Calculated properties

DFT-r2SCAN predicts that AlGaSc (Cmcm) (on the lattice of ScAlSi) has an electron-phonon coupling constant λ of 0.339 and an electrons' mean free path at 300 K of 7.309 nm.
DFT-HSE06 gives Sn2Ge3 (R3m) a density of states within about 0.2 eV of the Fermi level of 0.027 states/eV per atom.
DFT-r2SCAN gives BrF2Rb (R-3m) (-2.25% biaxial strain in the (0001) plane, other dimensions held) a lowest optical phonon at the zone centre (negative if imaginary) of 72.05 cm⁻¹, a mean electronic relative permittivity of 2.162, a long-wavelength refractive index (mean over directions) of 1.470 and a birefringence (extraordinary less ordinary index) of 0.206.
r2SCAN+rVV10 gives Pb3Se5Zn2 (R3m) (+1% biaxial strain in the (0001) plane) an energy relative to the unstrained cell of 1.318 meV/atom and a mean in-plane stress, positive in tension of 0.770 GPa.
DFT-HSE06 predicts that Cu3Ni (Pm-3m) (on the lattice of PtCu3) has a theoretical band gap of 0.00 eV. When unstrained Cu0.75Ni0.25 (alloy, Fm-3m) is measured, the band gap is 0 eV (metallic, no gap).
WC gives Cd5PbSSe5 (R3) a formation energy of -0.48 eV/atom.
DFT-r2SCAN predicts that MoP2 (C2/m) has a lowest optical phonon at the zone centre (negative if imaginary) of 187.8 cm⁻¹.
DFT-r2SCAN predicts that ScVO4 (P2/c) (at 12 GPa) has a lattice constant a of 4.692 Å, a lattice constant b of 5.051 Å, a lattice constant c of 4.894 Å, a density of 4.621 g/cm³, a mean distance to the nearest neighbour of 1.813 Å and a shortest distance from O to its first shell of neighbours of 1.697 Å. Measurements on ScVO4 (I41/amd) at ambient pressure find a density of 3600 kg/m³.